{"compound": "Zn₂GeO₄", "space_group": "Cmmm", "system": "on the lattice of Zn2SnO4", "method": "HSE06", "avg. NN distance rNN [Å]": 1.949, "average Ge-site bond length (6 nearest neighbors) [Å]": 2.011}
{"compound": "Pt₃Cd₂Cu", "space_group": "P3̄m1", "system": "on the lattice of Pt3Ag2Cu", "method": "r2SCAN", "avg. NN distance rNN [Å]": 2.695, "average Cd-site bond length (12 nearest neighbors) [Å]": 2.826}
{"compound": "Ba₂TcH₇", "space_group": "Cm", "system": "+4.5% shear strain between [001] and [010]", "method": "PBEsol", "avg. NN distance rNN [Å]": 1.883}
{"compound": "RbLiSe", "space_group": "P4/nmm", "system": "on the lattice of KLiSe", "method": "PBEsol", "avg. NN distance rNN [Å]": 2.838, "average Rb-site bond length (9 nearest neighbors) [Å]": 3.346}
{"compound": "CaLaPdAu", "space_group": "Amm2", "system": "on the lattice of CaLaPdCu", "method": "r2SCAN", "avg. NN distance rNN [Å]": 2.957, "average Au-site bond length (9 nearest neighbors) [Å]": 3.041}
{"compound": "CsPdO6Br", "space_group": "P312", "system": "on the lattice of CsPdO6I", "method": "HSE06", "avg. NN distance rNN [Å]": 1.968, "average Br-site bond length (6 nearest neighbors) [Å]": 1.799}
{"compound": "Ga₄N₃As", "space_group": "P3m1", "system": "+3% uniaxial strain along [1-100], other dimensions held", "method": "r2SCAN", "avg. NN distance rNN [Å]": 2.014, "shortest bond length from As to its first coordination sphere [Å]": 2.301, "longest As–X distance (X = first-shell neighbor) [Å]": 2.479}
{"compound": "NaTlZnS₂", "space_group": "C2/m", "system": "on the lattice of NaTlCdS2", "method": "r2SCAN", "avg. NN distance rNN [Å]": 2.597, "average Zn-site bond length (4 nearest neighbors) [Å]": 2.442}
{"compound": "Sc₂HfAu", "space_group": "P4/mmm", "system": "on the lattice of Sc2HfCu", "method": "PBEsol", "avg. NN distance rNN [Å]": 2.915, "average Au-site bond length (12 nearest neighbors) [Å]": 2.953}
{"compound": "Pb₄GeSe₂Te₃", "space_group": "R3m", "system": "on the lattice of Pb4SnSe2Te3", "method": "PBEsol", "avg. NN distance rNN [Å]": 3.092, "average Ge-site bond length (6 nearest neighbors) [Å]": 3.027}
{"compound": "CuCdGaS₃", "space_group": "Cm", "system": "on the lattice of CuCdAlS3", "method": "r2SCAN", "avg. NN distance rNN [Å]": 2.307, "average Ga-site bond length (4 nearest neighbors) [Å]": 2.303}
{"compound": "skippenite (Bi₂Se₂Te)", "system": "+2.4% shear strain between [1-100] and [11-20]", "method": "r²SCAN+D3(BJ)", "avg. NN distance rNN [Å]": 2.929, "shortest bond length from Bi to its first coordination sphere [Å]": 2.855, "longest Bi–X distance (X = first-shell neighbor) [Å]": 3.237}
{"compound": "Sr₂ZnAl₆", "space_group": "C2/m", "system": "on the lattice of Ca2ZnAl6", "method": "r2SCAN", "avg. NN distance rNN [Å]": 2.739, "average Sr-site bond length (17 nearest neighbors) [Å]": 3.389}
{"compound": "NaIn3P2Te2", "space_group": "P-4m2", "system": "on the lattice of NaIn3P2Se2", "method": "HSE06", "avg. NN distance rNN [Å]": 2.602, "average Te-site bond length (4 nearest neighbors) [Å]": 2.780}
{"compound": "Sc₄OSe₃", "space_group": "Cmmm", "system": "on the lattice of Sc4CSe3", "method": "r2SCAN", "avg. NN distance rNN [Å]": 2.475, "average O-site bond length (6 nearest neighbors) [Å]": 2.357}
{"compound": "NbVO5", "space_group": "Ama2", "system": "+3.6% biaxial strain in the (001) plane, other dimensions held", "method": "r2SCAN", "avg. NN distance rNN [Å]": 1.714, "shortest bond length from V to its first coordination sphere [Å]": 1.720, "longest V–X distance (X = first-shell neighbor) [Å]": 1.725}